tetragonal Nb1 Ru1 Ta4 (#123) by DFT (r2SCAN) → Ta 5d projected DOS at the Fermi level (states/eV per Ta atom) 0.60, Nb 4d projected DOS at the Fermi level (states/eV per Nb atom) 0.81, Ru 4d projected DOS at the Fermi level (states/eV per Ru atom) 0.30
tetragonal Cr1 Nb1 Ru1 V1 (#99) by DFT (r2SCAN) → Nb 4d projected DOS at the Fermi level (states/eV per Nb atom) 0.38, V 3d projected DOS at the Fermi level (states/eV per V atom) 0.66, Cr 3d projected DOS at the Fermi level (states/eV per Cr atom) 0.50, Ru 4d projected DOS at the Fermi level (states/eV per Ru atom) 0.39
hexagonal Ba5 Ga5 Si1 (#187) by DFT (r2SCAN) → Ba 5d projected DOS at the Fermi level (states/eV per Ba atom) 0.40, Ga 4s projected DOS at the Fermi level (states/eV per Ga atom) 0.019, Ga 4p projected DOS at the Fermi level (states/eV per Ga atom) 0.43, Si 3p projected DOS at the Fermi level (states/eV per Si atom) 0.32
CoRh4CuGa2 (P4/mmm) by DFT (r2SCAN) → Co 3d projected DOS at the Fermi level (states/eV per Co atom) 0.44, Rh 4d projected DOS at the Fermi level (states/eV per Rh atom) 0.61, Cu 3d projected DOS at the Fermi level (states/eV per Cu atom) 0.35, Ga 4s projected DOS at the Fermi level (states/eV per Ga atom) 0.027, Ga 4p projected DOS at the Fermi level (states/eV per Ga atom) 0.11
hexagonal Al1 Cu6 Li1 (#187) by DFT (r2SCAN) → Cu 3d projected DOS at the Fermi level (states/eV per Cu atom) 0.083, Al 3p projected DOS at the Fermi level (states/eV per Al atom) 0.42
orthorhombic Ir2 La5 Pt2 (#64) by DFT (r2SCAN) → La 5d projected DOS at the Fermi level (states/eV per La atom) 0.60, La 4f projected DOS at the Fermi level (states/eV per La atom) 0.063, Ir 5d projected DOS at the Fermi level (states/eV per Ir atom) 0.14, Pt 5d projected DOS at the Fermi level (states/eV per Pt atom) 0.091
monoclinic Ca3 Ce1 O12 Ti4 (#6) by r²SCAN+U → Ca 3d projected DOS at the Fermi level (states/eV per Ca atom) 0.013, Ce 5d projected DOS at the Fermi level (states/eV per Ce atom) 0.025, Ce 4f projected DOS at the Fermi level (states/eV per Ce atom) 0.032, Ti 3d projected DOS at the Fermi level (states/eV per Ti atom) 0.68, O 2p projected DOS at the Fermi level (states/eV per O atom) 0.020
tetragonal Ga4 Ge2 La1 Rh1 (#123) by DFT (r2SCAN) → La 5d projected DOS at the Fermi level (states/eV per La atom) 0.29, La 4f projected DOS at the Fermi level (states/eV per La atom) 0.17, Rh 4d projected DOS at the Fermi level (states/eV per Rh atom) 0.13, Ga 4s projected DOS at the Fermi level (states/eV per Ga atom) 0.081, Ga 4p projected DOS at the Fermi level (states/eV per Ga atom) 0.22, Ge 4s projected DOS at the Fermi level (states/eV per Ge atom) 0.032
tetragonal Bi1 Pd1 Pt5 (#123) by DFT (r2SCAN) → Pd 4d projected DOS at the Fermi level (states/eV per Pd atom) 0.90, Pt 5d projected DOS at the Fermi level (states/eV per Pt atom) 0.87, Bi 6s projected DOS at the Fermi level (states/eV per Bi atom) 0.12, Bi 6p projected DOS at the Fermi level (states/eV per Bi atom) 0.23
monoclinic Ca1 O6 Sr2 Ta1 (#12) by DFT (r2SCAN) → Sr 4d projected DOS at the Fermi level (states/eV per Sr atom) 0.068, Ca 3d projected DOS at the Fermi level (states/eV per Ca atom) 0.048, Ta 5d projected DOS at the Fermi level (states/eV per Ta atom) 0.010, O 2p projected DOS at the Fermi level (states/eV per O atom) 0.97
Cu4AgAu7 (P-1) by DFT (r2SCAN) → Cu 3d projected DOS at the Fermi level (states/eV per Cu atom) 0.099, Ag 4d projected DOS at the Fermi level (states/eV per Ag atom) 0.049, Au 5d projected DOS at the Fermi level (states/eV per Au atom) 0.074
monoclinic Ge3 S1 Se2 Y6 (#12) by DFT (r2SCAN) → Y 4d projected DOS at the Fermi level (states/eV per Y atom) 0.17, Ge 4s projected DOS at the Fermi level (states/eV per Ge atom) 0.00, Ge 4p projected DOS at the Fermi level (states/eV per Ge atom) 0.19, Se 4p projected DOS at the Fermi level (states/eV per Se atom) 0.041, S 3p projected DOS at the Fermi level (states/eV per S atom) 0.036